When atomic Al(ads) on the Al/Ni-terminated (110) plane of CsCl-type NiAl (bulk-terminated surface) is calculated with RPBE + transition-state theory with r²SCAN vibrations (remark: the same calculation in r2SCAN missed its lab check on pure metals' adatoms), the lg D$_{defect}$ (D in cm²/s, 300 °C, ⊥ [001]) is -6.4, the log10(δD_s / cm³ s⁻¹) at 100 °C across [001], stoichiometric crystal is -31.2, the log10(δD_s / cm³ s⁻¹) at 300 °C across [001], stoichiometric crystal is -23.6 and the log10(δD_s / cm³ s⁻¹) at 400 °C across [001], stoichiometric crystal is -21.5.
When interstitial Co at the Frank partial of interstitial type in Si (Fd-3m, no. 227) (Burgers vector 1/3⟨111⟩, line along ⟨110⟩, fault plane (111), core structure: 5/7 ring, with every atom fourfold, one defect per 15.4 Å of line) is calculated with HSE06 on r²SCAN geometries (remark: not checked against measurements), the most stable charge state at the dislocation core with the Fermi level at mid-gap is 0.00 e, the thermodynamically stable defect charge state in bulk, midgap Fermi level is 1 e, the charge transition level ε(+1/0) at the dislocation core, relative to the bulk VBM is 0.49 eV and the Fermi level above the bulk VBM at which the defect in the bulk changes between charge states +1 and 0 is 1.13 eV.
We ran r²SCAN+rVV10 + transition-state theory with a kT/h prefactor on a threefold-coordinated Si atom (O_3≡Si•) near the interface of SiO$_2$ on polar 4H-SiC faces (4.6 Å into the amorphous SiO2 from interface 1, the Si face, (0001), of 4H-SiC against SiO2, total charge 0, reaction: Si-H + H′2 → Si-H′ + HH′) (remark: one path at one site in one model; the same calculation in HSE06 missed its lab check) and found that its common logarithm of the forward rate coefficient in s⁻¹, with zero-point correction, at 125 °C is -23.3, its common logarithm of the forward rate coefficient in s⁻¹, with zero-point correction, at 400 °C is -8.3, its log10 k$_r$ (s⁻¹, ZPE-corrected, T = 125 °C) is -22.9 and its log10 k$_r$ (s⁻¹, ZPE-corrected, T = 400 °C) is -8.1.
We ran PBE0-D3(BJ)//ωB97X-D3(BJ) on the gas-phase dissociative electron attachment e⁻ + AsH2(OSiMe3) → AsH(OSiMe3)⁻ + H (remark: not checked against measurements) and found that its thermochemical reaction threshold ΔE(0 K) is 1.76 eV.
We ran r²SCAN+rVV10//rev-vdW-DF2 on CH$_3$C(CH$_3$)N* dissociation to CH$_3$C(CH$_2$)N* + H* at the (110) surface of tungsten (remark: the same calculation in rev-vdW-DF2 missed its lab check) and found that its transition-state energy relative to the adsorbed reactant is 0.59 eV.
We ran LAK on CsCl-type LuCd (Pm-3m, no. 221) (structure optimized with r2SCAN) and found that its mean Fermi velocity v$_F$ is 6.77 ×10⁵ m/s.
When the gas-phase protolysis Pt(MeCp)(CH3)3 + HCOOH → Pt(HCOO)(CH3)3 + MeCpH (MeCpH: 1-methylcyclopentadiene) is calculated with transition-state theory with Eckart tunneling on PBE0-D3(BJ)//ωB97X-D3(BJ) (remark: the same calculation in ωB97M-V missed its lab check on rates), the log10(k$_∞$/cm³ molecule⁻¹ s⁻¹) at 100 °C is -24.2, the log10(k$_∞$/cm³ molecule⁻¹ s⁻¹) at 200 °C is -22.3, the log10(k$_∞$/cm³ molecule⁻¹ s⁻¹) at 300 °C is -21.1 and the log10(k$_∞$/cm³ molecule⁻¹ s⁻¹) at 400 °C is -20.2.
We ran PBE0-D3(BJ)/SMD//B3LYP-D4 on the aqueous cleavage of the Hf-O bond of Hf(OH)3-OZr(OH)3 (a cluster model of doped or mixed HfO2) by F⁻ (3 additional explicit waters, etchant concentration 1 mol/L, via initial coordination of the entering group to the metal) (remark: this method missed its lab check; the change with temperature is unreliable; the metal has fewer neighbors than in many solids, so may react far more easily than its film; the metal may hold too few waters; ωB97M-V's barriers on metals are below measured ones; forms with a further bridge, which can be much lower, were left out) and found that its log10 k (Eyring, per bond, k in s⁻¹, 80 °C, 1 M etchant) is 4.7.
When polar Pca2₁ Hf$_{0.5}$Zr$_{0.5}$O$_2$ with cation-site Ta and anion-site N fractions of 3.12% and 1.56% respectively (fully relaxed Zr$_{16}$Hf$_{15}$TaO$_{63}$N supercell, one special quasi-random structure) is calculated with r²SCAN+rVV10, the cell volume per cation is 33.45 Å3 and the average anion off-centring along the polar direction, relative to the fluorite sites is 0.286 angstrom.
When an O atom (neighbours Zn at 2.09 Å (which has 5 O), In at 2.14 Å (5 O), In at 2.15 Å (4 O), In at 2.15 Å (5 O); 2.48 Å from the defect) at an O vacancy holding two H (charge 0; as two H on metals; the missing O was bonded to 3 In and 1 Zn; nearest metals Zn at 1.9 Å, In at 2.2 Å, In at 2.2 Å, In at 2.3 Å and Zn at 3.0 Å) in amorphous form of InGaZnO$_4$ is calculated with DFT (r2SCAN) (remark: such values missed their lab check; a learned potential made the glass), the ¹⁷O C_Q is 1.64 MHz and the quadrupole asymmetry parameter η is 0.62.
When an ordered monolayer of the thiol C8H18S (R-SH → RS* + H*, R = octyl, H* on a surface anion) on clean (0001) facet of α-phase Al$_2$O$_3$ (2.56 × 10¹⁴ molecules/cm², 1 per cell) is calculated with r²SCAN+rVV10 on rev-vdW-DF2 geometries (remark: this kind of calculation missed its lab check; such changes were mostly too negative), the work function change upon coating (vacuum level shift, no band bending) is 1.20 eV.
We ran r²SCAN+rVV10//rev-vdW-DF2 on CH$_2$NH$_2$_ads on ruthenium (10-15) (remark: the same calculation in rev-vdW-DF2 missed its lab check) and found that its formation energy relative to CH$_4$(g), NH$_3$(g) and H$_2$(g) is -0.33 eV.